Simulation summary

* monoclinic BaSeS (Cc), point defect $\mathrm{As_{S}}$, 1 out of 8: GGA-PBEsol total magnetization of the cell 1 μB, maximum local spin moment 0.196 μB
* rhombohedral MnS (manganese(II) sulfide) (R$\bar{3}$m), point defect $\mathrm{C_{i}}$ (q = 0), 28 atoms per supercell: GGA-PBE total magnetization of the cell 2 μB